First-principles data

We ran DFT-HSE06 on TiHf3C2S2 (P3m1, No. 156) and found that its electronic density of states near the Fermi level (within about 0.4 eV) is 0.189 states/eV per atom.
We ran DFT-HSE06 on neutral tungsten on the tantalum site in W4Ta (I4/m, No. 87) (supercell of 25 atoms) and found that its electronic density of states near the Fermi level (within about 0.4 eV) is 0.285 states/eV per atom.